{"compound": "P3221 SiO2(10-11) on Fd-3m C(110), fit 2", "method": "r²SCAN+rVV10", "shortest distance across [Å]": 1.40}
{"compound": "tetragonal KAlF4(001) on a tetragonal RbAlF4(001) substrate", "method": "r²SCAN+rVV10", "work of separation [J/m²]": 0.807, "shortest distance across [Å]": 2.65, "interface dipole [eV]": 0.811}